Computed values

ZrV$_3$C$_4$ (Pmm2, #25) was studied in DFT (r2SCAN), where its density equals 4.882 g/cm³, its mean distance to the nearest neighbour equals 1.965 Å, its lattice constant a equals 3.283 Å, its lattice constant b equals 6.618 Å, its lattice constant c equals 4.572 Å and its mean distance from the Zr site to its 4 nearest neighbours equals 2.191 Å. SrNi$_2$In$_2$ (I4/mmm, #139) was studied in DFT-PBEsol (remark: without LO-TO splitting), where its highest zone-center phonon frequency equals 228 cm-1.